{"compound": "CHCCHCHCC* dissociation into CCHCHCC* and CH* on Ru(10-11)", "method": "rev-vdW-DF2", "remark": "not checked against measurements", "ΔE_r (each adsorbed species calculated separately) [eV]": -0.53}
{"compound": "dissociation of adsorbed AlH into adsorbed Al and H on Mo(110)", "method": "rev-vdW-DF2", "remark": "this method puts whole depositions too far uphill", "ΔE_r (each adsorbed species calculated separately) [eV]": -0.38}